Pd(001)/corundum-type Ga₂O₃(011̄2) interface
functional: r2SCAN+rVV10
remark: this method failed a lab check: a work of adhesion's change between two substrates
work of separation: 1.72 J m-2
work of adhesion (lesser of the work of separation and twice the metal surface energy): 1.72 J m-2
equilibrium contact angle: 100 °

I4/mmm Ba2ZnN2(110) on Pn-3m Cu2O(110)
functional: r2SCAN+rVV10
work of separation: 1.87 J m-2
shortest interfacial contact distance: 1.86 Å
dipole potential step across the interface: -1.53 eV

film of amorphous Mg₂P₂O₇ on Si
functional: r2SCAN
remark: a learned potential made the glass; this method failed its lab check
density ρ of the insulating film: 2.420 g/cm³
electronic contribution to the insulator's dielectric constant: 2.218

Mo(110)/SnO(001) interface
functional: r2SCAN+rVV10
remark: this method failed a lab check: a work of adhesion's change between two substrates
work of separation: 1.71 J m-2
work of adhesion (lesser of the work of separation and twice the metal surface energy): 1.71 J m-2
equilibrium contact angle: 119 °